Computed values

| crystal | symmetry | functional | result |
|---|---|---|---|
| La$_2$AgAl$_6$Si$_4$ | R-3m, #166 | r²SCAN | EFG tensor eigenvalue V$_{zz}$ for La 0.38 ×10²¹ V/m²; asymmetry parameter η of the La EFG tensor 0.00; magnitude of e²qQ/h at the La site 1.91 MHz; max. NQR freq. (La) 0.408 MHz; EFG tensor eigenvalue V$_{zz}$ for Ag 1.67 ×10²¹ V/m²; asymmetry parameter η of the Ag EFG tensor 0.00 |
| NiPd$_2$Te$_4$ | C2/m, #12 | r²SCAN | EFG tensor eigenvalue V$_{zz}$ for Ni -3.42 ×10²¹ V/m²; asymmetry parameter η of the Ni EFG tensor 0.63; magnitude of e²qQ/h at the Ni site 13.4 MHz; max. NQR freq. (Ni) 7.13 MHz; EFG tensor eigenvalue V$_{zz}$ for Pd 1.35 ×10²¹ V/m²; asymmetry parameter η of the Pd EFG tensor 0.56 |